Ru6AgNi (space group P-6m2) was studied in vdW-DF-C09 (remark: doubtful: it includes the strain energy of another functional's geometry), where its formation energy equals 0.38 eV/atom.
ZnCdO$_2$ (space group P3m1, no. 156) was studied in PET-OMat-S (machine-learned potential), where its mean atomic volume equals 14.6 Å^3/atom.
TiMg$_7$ (space group Fm-3m, no. 225) was studied in DFT-PBEsol, where its net magnetic moment μ equals 0.19 μB per atom.
Pb2HfTiO6 (space group Pmm2) was studied in LAK (remark: doubtful), where its harmonic mean of the directional hole effective masses equals 0.594 m_e.
InAl2NP2 (space group P3m1) was studied in revPBE+D3(BJ), where its calculated band-gap energy equals 0.00 eV.
Within DFT-PBE, In$_2$Pt$_{10}$CTe (space group Pmmm, no. 47) is found to have a formation energy of 0.01 eV/atom.
Within PBE+D3(BJ), Rb$_2$SeCl$_3$I$_3$ (space group R3m, no. 160) (at 4 GPa) is found to have a harmonic mean of the directional hole effective masses of 0.797 m_e.
In$_2$CO (space group P4/mmm, no. 123) (under biaxial strain of -2% in the (001) plane) was studied in DFT-PBE (remark: doubtful), where its N(E) within ~0.2 eV of E$_F$ equals 0.157 states/eV per atom.
Within DFT-PBEsol, HgCdTe$_2$ (space group P3m1, no. 156) (under uniaxial strain of +1% in the [11-20] direction) (remark: without LO-TO splitting) is found to have a highest Γ-point phonon frequency of 142 cm^-1.
Cr$_4$CdMgSe$_8$ (space group F-43m, no. 216) (ferromagnetic) was studied in DFT-PBE, where its largest single-site spin moment (m$_{max}$) equals 3.175 μ_B.
Within DFT-PBEsol, Al$_3$P$_2$As (space group Imm2, no. 44) (under uniaxial strain of -1.5% in the [001] direction) is found to have a lattice constant a of 3.938 Å, a lattice parameter b of 11.81 Å, a unit cell dimension c of 5.455 Å, a volumetric mass density of 2.851 g/cm3, an average distance from each atom to its closest neighbor of 2.378 Å and a shortest P nearest-neighbour distance of 2.366 Å.
FeNi$_3$ (space group R-3m, no. 166) (uniaxial ε_[11-20] = +2%, ε$_⊥$ = 0) was studied in DFT-PBEsol, where its N(E) within ~0.2 eV of E$_F$ equals 1.227 states/eV per atom, its Fermi-surface average of v$_F$ equals 2.636 10⁵ m/s, its spin polarisation near the Fermi level equals -68.00 %, its largest single-site spin moment (m$_{max}$) equals 2.440 μ_B, its E(ε) − E(0) equals 4.336 meV atom⁻¹ and its σ$_{uniaxial}$ (tensile > 0) equals 6.533 GPa. Measurements on unstrained FeNi3 (phase not stated) find an ordered moment of 2.97 μB (for Fe, ordered alloy, order about 0.9 assumed, neutron diffraction).
Within HSE06@PBE, Ga4TeSeS2 (space group P3m1) (+0.5% biaxial strain in the (0001) plane) is found to have a calculated minimum vertical band gap of 0.946 eV.
GaAgY$_2$ (space group P4/mmm, no. 123) (at 1.5 GPa) was studied in DFT-PBEsol, where its volume change equals -1.937 %.
Within DFT-PBE, AgSbHf$_2$O$_6$ (space group R3, no. 146) (remark: doubtful) is found to have a unit cell dimension c of 17.73 Å.
Within PET-OMat-S (machine-learned potential), Sn$_2$SeTe (space group R-3m, no. 166) (at 6 GPa) (remark: without LO-TO splitting) is found to have a highest Γ-point phonon frequency of 142 cm^-1.